Crystal & Symmetry & Case & Method & Remark & Result \\
\hline
amorphous InGaZnO4 of low density (5.53 g/cm³) & - & O atom (bonded to 2 In and 2 Zn at 1.97 to 2.41 Å), defect-free, quenched sample 7 & LAK on r²SCAN geometries & such values missed their lab check; a learned potential made the glass & ¹⁷O quadrupolar coupling constant C_Q -1.46 MHz \\
H-covered GaN(0001) with a 2×2 N-adatom reconstruction & - & neutral Sn atom on Ga's site, lateral cell area of 1.05 nm² & RPBE//r²SCAN+rVV10 & r2SCAN+rVV10 missed its lab check; the dopant has lost some of that site's bonds; the polar slab has an unscreened field & segregation energy E$_{seg}$ in the third atomic layer relative to the fifth (negative if favourable) -0.88 eV \\
aqueous cleavage of the Ti-N bond of Ti(OH)3-NH2 (a cluster model of the oxidised surface of a nitride of Ti) by HO2⁻ (keeping its O-O bond) & - & with 3 extra explicit water molecules and 1 M etchant, route where the new group first attaches to the metal & r²SCAN-D4/SMD//B3LYP-D4 & this method missed its lab check; the change with temperature is unreliable; the metal has fewer neighbors than in many solids, so may react far more easily than its film; the metal may hold too few waters; ωB97M-V's barriers on metals are below measured ones & common logarithm of the transition-state theory (TST) rate per bond per second in 1 molar etchant at 80 °C 7.4 \\
α-alumina & R$\bar{3}$c & Hf$_\text{Al}$-H$_\text{i}$ complex, charge 0, C3 symmetry, local vibrational mode: the highest of 2, mainly a stretch of Hf-H & r²SCAN & - & harmonic vibrational wavenumber 2347 cm⁻¹; harmonic LVM frequency ω after D-for-H substitution at the defect 1669 cm⁻¹ \\
wurtzite gallium nitride & - & Ta$_\text{i}$ & r²SCAN & the spin is unsure; a lower state may be missing & number of unpaired electrons in the +5 charge state 0.0; number of unpaired electrons in the +1 charge state 2; on-site magnetic moment of Ta in the +1 charge state, integrated over the PAW sphere 0.95 Bohr magnetons \\
H-Si(111) surface with each top Si atom singly terminated & - & etch step (*Si)3Si(NH2) + HCl(g) → (*Si)2SiCl(NH2) + *SiH (HCl breaking the Si-Si back bond), 1.15 nm² slab model & transition-state theory on rev-vdW-DF2//r²SCAN+rVV10 & r2SCAN+rVV10 missed its lab check on barriers; a lower path may exist & decadic logarithm of the barrier-crossing frequency per vacant site in s⁻¹ from the gas at 1 Torr and 25 °C -17.4; decadic logarithm of the barrier-crossing frequency per vacant site in s⁻¹ from the gas at 1 Torr and 250 °C -8.9; decadic logarithm of the barrier-crossing frequency per vacant site in s⁻¹ from the gas at 1 Torr and 600 °C -4.3; log₁₀ of the surface reaction rate constant k (s⁻¹) from the adsorbed state at 25 °C -12.7; log₁₀ of the surface reaction rate constant k (s⁻¹) from the adsorbed state at 250 °C -1.8; log₁₀ of the surface reaction rate constant k (s⁻¹) from the adsorbed state at 600 °C 4.0 \\
reaction Al(CH3CH(CH2)CH3)(N(CH3)2)* → Al(N(CH3)2)* + CH3CH(CH2)CH3* on Al-terminated Al3Ta(110) & - & - & r²SCAN+rVV10//rev-vdW-DF2 & this method puts whole depositions too far uphill & ΔE$_{rxn}$ (species adsorbed separately) 0.99 eV \\
Zr_Sc in Al$_3$Sc(111) (Al/Sc-terminated, site depth 4.9 Å) & - & - & r²SCAN+rVV10 on rescaled rev-vdW-DF2 geometries & the same calculation in rev-vdW-DF2 missed its lab check on pure metals & reaction energy ΔE for host + Zr(s) → Zr-substituted host + Sc(s) -0.25 eV \\
gas-phase reaction AlH2(SH) → AlH + H2S & - & - & PBE0-D3(BJ) & - & absolute value of the TS imaginary frequency 967 cm⁻¹; TS Al-H bond distance (cleaving bond) 1.695 angstrom; TS Al-S bond distance (cleaving bond) 2.470 angstrom; TS S-H bond distance (bond being made) 1.711 angstrom \\
one added water molecule (whole or as two hydroxyls) in amorphous In-Ga oxide (In:Ga = 3:1) & - & at a site beside a void where it rests at charge 0 as two hydroxyls, with O bonded to Ga at 1.94 Å, In at 2.18 Å, and O bonded to In at 2.21 Å, In at 2.23 Å, Fermi level at the conduction band minimum, against water vapour & r²SCAN & a learned potential made the glass; not checked against measurements, and a related check on crystals missed; without dispersion; one site in one model & formation energy at charge 0 -1.27 eV \\
substitutional nitrogen impurity (N_O) in an amorphous oxide of In and Zn in the atomic ratio 1:3 & - & site-averaged & HSE & a learned potential made the glass; not checked against measurements, and a related check on crystals missed & (+/−) level relative to the valence band maximum 1.43 eV \\
a-Si$_3$N$_4$ with 4.3 NH$_2$/nm² and 4.3 NH/nm² & - & surface N atom (bonded to 2 H and Si, and to Cl of the adsorbate; donating an H bond to N; 0.8 Å below the adsorbate-free surface's top heavy atom) beside intact adsorbed ClF3, surface coverage 0.86 nm⁻² & PBEsol ΔSCF on r²SCAN+rVV10 geometries & its lab check passed, but had no case like this; one small patch, and a learned potential made the glass; the surface is metastable, as it has a lower form; at best metastable, as a reacted form is lower & N 1s binding energy (referenced to the vacuum level of the adsorbate-free surface, calibrated to one measured line) 403.52 eV; ΔE$_B$(N 1s) relative to the substrate line 2.36 eV \\
β-Ga2O3 (C2/m) with Zr on 8.33% of the Ga sites (3.2×10²¹ cm⁻³) & - & periodic array of neutral dopants, site beside 6 O, at the undoped r2SCAN lattice, no spin-orbit coupling & r²SCAN & the same calculation in HSE06 missed its lab check & calculated ΔE$_g$ (undoped host, same electron density, jellium background) -0.043 eV; increase in the absorption threshold energy on adding the same number of electrons to the undoped host in jellium 1.880 eV; optical effective mass of the undoped host with the same number of electrons added in a jellium background 0.591 m0; unscreened plasma frequency of the undoped host with the same number of electrons in a jellium background 2.72 eV \\
amorphous phase of In-Ga-Zn-O with 2:1:1 cation stoichiometry & - & In atom (neighbours O at 2.13, 2.13, 2.17, 2.17 and 2.21 Å; nearest metal Ga at 3.00 Å; 2.38 Å from the defect) at an O vacancy (charge +1; the missing O was bonded to 2 In and 2 Zn; nearest metals Zn at 1.9 Å, Zn at 2.0 Å, In at 2.4 Å, In at 2.5 Å and Ga at 3.3 Å) & r²SCAN & a learned potential made the glass; it may ionize in a larger cell; this form is never the stable one in HSE06 & s-like net spin within the atom's PAW radius 0.015 electrons; l = 1 projected spin population in the atom's PAW augmentation sphere 0.010 electrons; net spin of d character in the atom's projector augmented-wave sphere 0.004 electrons \\
hydroxylated ZrO$_2$($\bar{1}$11) in the monoclinic phase, with 4.5 bridging OH/nm² & - & reaction O-H* + MoO2Cl2 → O-MoO2Cl* + HCl at a full inhibitor layer of acetylacetone (enol) (bound by Hacac + OH* → C5H7O2* + H2O; 3.0 per nm²), lateral cell area 1.33 nm², under 10 Pa of gas & transition-state theory on optB88-vdW//r²SCAN+rVV10 & not checked against measurements; with estimated vibrations & Arrhenius E$_a$ of the reaction from the adsorbed state at 400 °C 1.12 eV; log10 of the rate constant from the adsorbed state in s⁻¹ at 400 °C 4.9; log10(k$_{rev}$/s⁻¹) at 400 °C 5.6; −k$_B$ d ln k$_{des}$/d(1/T) of the gaseous product at 400 °C 0.44 eV; lg(k$_{des}$/s⁻¹) for gaseous product desorption, T = 400 °C 11.9; log10 of the reaction probability per impingement at T = 400 °C -8.4 \\
gas-phase reaction NH2CH2CH2NH2 → CH2CHNH2 + NH3 & - & - & r²SCAN-D4//PBE0-D3(BJ) & the same calculation in ωB97M-V missed its lab check on main-group barriers & transition-state enthalpy relative to reactants at 298 K, one step 286.2 kJ/mol \\
the reaction SiF2CH3* → CH3* + SiF2* on Si-terminated NiSi2(111) & - & - & rev-vdW-DF2 & - & stretched C-Si bond length in the TS geometry (bond breaking) 2.15 angstrom; ν‡ (magnitude of the imaginary frequency, fixed slab) 239 cm⁻¹; net charge on the adsorbate at the saddle point (Bader partitioning) -0.20 e; zero-point vibrational energy correction to the forward reaction barrier -0.04 eV \\
bare (0001) face of ruthenium & - & reaction Hf(NMe2)4 → Hf(NMe2)3* + NMe2* (Hf(NMe2)4 = tetrakis(dimethylamido)hafnium) at a full inhibitor layer of butylphosphonic acid (bound by BuPO3H2 → PC4H10O3* + ½ H2; 5.7 per nm²), less one molecule per cell,, lateral cell area 1.57 nm², under 10 Pa of gas & transition-state theory on rev-vdW-DF2//r²SCAN+rVV10 & not checked against measurements; a surface atom is drawn up, over an unknown barrier; from a constrained structure, not a true saddle; the final products' energy is unknown; the reference layer relaxed to a lower form; with estimated vibrations & log10 of the net rate per site in s⁻¹ at 150 °C, for this reaction in the absence of competing ones -80.8; log10 of the net rate per site in s⁻¹ at 250 °C, for this reaction in the absence of competing ones -66.6; log10 of the net rate per site in s⁻¹ at 350 °C, for this reaction in the absence of competing ones -57.0 \\
paolovite (Pd$_2$Sn) & - & DFT-r2SCAN optimised structure, b$_0$ < a$_0$ < c$_0$ & LAK + Boltzmann transport with a constant mean free path & not checked against measurements & orbital magnetoresistance with the field perpendicular to the current (three-axis average, field × mean free path = 100 T nm) 2.1 %; orbital magnetoresistance with the field perpendicular to the current (three-axis average, field × mean free path = 1000 T nm) 38 %; three-axis-averaged longitudinal orbital magnetoresistance at Bλ = 100 T·nm 1.5 %; three-axis-averaged longitudinal orbital magnetoresistance at Bλ = 1000 T·nm 26 % \\
Ruddlesden-Popper form of Ca$_4$Zr$_3$O$_{10}$ & - & stress-free, space group P21/c, the ideal Ruddlesden-Popper cell's axes a ≤ b, single domain at 0 K and fixed strain & GGA-PBEsol & the Ruddlesden-Popper cell can't hold tilts that may lower it & smallest eigenvalue of the static dielectric tensor 23.6; principal static dielectric constant ε$_2$ (ε$_1$ ≤ ε$_2$ ≤ ε$_3$) 28.6; maximum principal static relative permittivity 29.2 \\
Ru$_2$Al$_3$ & I4/mmm & off-center F on the Al site, aluminum site, Wyckoff 2a & PBEsol + defect scattering theory & not checked against measurements & average residual resistivity per at.% over crystal directions, dilute limit 66.9 μΩ cm per at.% \\
t-phase (P42/nmc) Hf$_{0.5}$Zr$_{0.5}$O$_2$ with an uncompensated O-vacancy concentration of 3.12% of O sites & - & zero external stress, random alloy modelled by one Hf$_{16}$Zr$_{16}$O$_{62}$ SQS & r²SCAN & the same calculation in r2SCAN+rVV10 missed its lab check & mean static dielectric constant at fixed strain 75.5; smallest principal static relative permittivity, strain-clamped 18.0; intermediate principal static dielectric constant at constant strain 101.4; maximum principal static dielectric constant, strain-clamped 107.1 \\
first intermediate in the aqueous cleavage of the Si-Si bond of Si(OH)3-SiH3 (a cluster model of silicon) by OH⁻ & - & no further explicit waters, etchant at 1 mol/L, associative path; at this point: adduct & B3LYP-D4/C-PCM & - & distance between the central Si and the leaving Si 2.370 angstrom \\
amorphous Ga2O3 & - & O atom (bonded to 3 Ga at 1.82 to 2.05 Å), defect-free, quenched sample 4 & r²SCAN & such values missed their lab check; a learned potential made the glass & ¹⁷O quadrupolar coupling constant C_Q 6.36 MHz; η (EFG) 0.41 \\
Si$_4$O$_5$N$_2$ (amorphous) & - & one NO molecule & PBE0-D3(BJ) on r²SCAN+rVV10 geometries & not checked against measurements; a learned potential made the glass; the search can miss sites where the gas takes an electron or reacts & median E$_a$ for permeation (highest transition state on the easiest route through the glass vs. the free gas, n = 5 cells) 1.47 eV \\
superlattice built from repeated rutile TiO$_2$/SiO$_2$ (001) bilayers & - & alternating 2 and 1 cation layers, stress-free, space group P21/c & HSE06 on r²SCAN+rVV10 geometries & not checked against measurements & calculated band gap 3.08 eV \\
reaction Al(CH$_3$)$_2$Cl* + TiCl$_4$* → Al(CH$_3$)$_2$Cl$_2$* + TiCl$_3$* on the Al-terminated Al$_3$Ti(110) surface & - & - & harmonic transition-state theory on RPBE//rev-vdW-DF2 & an adsorbate has partly split; close to its periodic image, so may depend on the cell's size & log₁₀(k$_1$/s⁻¹), forward step, per site with θ = 1 for each adsorbed reactant, T = 200 °C -1.6; log₁₀(k$_1$/s⁻¹), forward step, per site with θ = 1 for each adsorbed reactant, T = 300 °C 0.8; log₁₀(k$_1$/s⁻¹), forward step, per site with θ = 1 for each adsorbed reactant, T = 400 °C 2.5 \\
the reaction Pt(MeCp)(CH3)3(g) + 1/3 Si3H8(g) → PtSi(s) + cyclo[C(CH2)CHCHCHCH](g) + 3/2 C2H4(g) + 10/3 H2(g) & - & - & rev-vdW-DF2 & this method missed its lab check, putting depositions too far uphill & ZPE-uncorrected reaction energy (electronic energies only) 0.03 eV; Gibbs free energy of reaction at 200 °C and 1 bar partial pressure of each gas -3.09 eV; Gibbs free energy of reaction at 300 °C and 1 bar partial pressure of each gas -3.63 eV; Gibbs free energy of reaction at 400 °C and 1 bar partial pressure of each gas -4.17 eV \\
clean Si(001)-2×1 at an in-plane strain of +1.5% & - & reaction P (second layer) + Si (top layer) → P (top layer) + Si (second layer) (direct exchange between the top two layers; the two bonded atoms swap places directly, with no adatom or vacancy to help), lateral cell area of 2.44 nm² & r²SCAN+rVV10 & a bare dimer is flat rather than buckled in some state; its electronic state is in doubt; on this stretched face a flat dimer may be lower & ZPE correction to the barrier -0.03 eV \\
the gas-phase ion-pair formation e⁻ + CHF2O → CHF2⁺ + O⁻ + e⁻ & - & parent molecule: difluoromethoxy radical & r²SCAN-D4//ωB97X-D3(BJ) & not checked against measurements & thermodynamic threshold energy at 0 K 11.64 eV \\
clean RuAl(110) & - & Cl atom (bonded to S, and to Ru of the surface) of intact adsorbed SOCl2, surface coverage 1.00 nm⁻² & r²SCAN+rVV10 & partly dissociated, with a bond stretched by over 18%; at best metastable, as a reacted form is lower & bonded Cl–S distance 2.42 angstrom; bond length between adsorbate Cl and surface Ru 2.39 angstrom; height along the surface normal, measured from the adsorbate-free slab's topmost heavy atom 2.4 angstrom \\
freestanding polar orthorhombic (Pmn2_1) HfO$_2$ (110) slab with 5 cation layers & - & indexed in a 3.4 × 5.1 × 3.8 Å basis, double-sided replacement of oxygen with NH, 2 per side per 47 Å² cell & one-shot HSE06 on r²SCAN+rVV10 orbitals and geometries & not checked against measurements & γ$_{surf}$ (mean of both faces, relative to the crystal and free NH3 and H2O at 0 K) 1.97 J m⁻²; energy above the monoclinic bulk (space group P21/c), with NH$_3$ and H$_2$O referenced to the free molecules at 0 K 709.9 meV per cation; parent-crystal ΔE vs. bulk monoclinic (P21/c) 136.2 meV per cation; E$_{sub}$ per O replaced by NH (referenced to the clean slab, NH$_3$ consumed, H$_2$O formed, negative if favored) 0.989 eV \\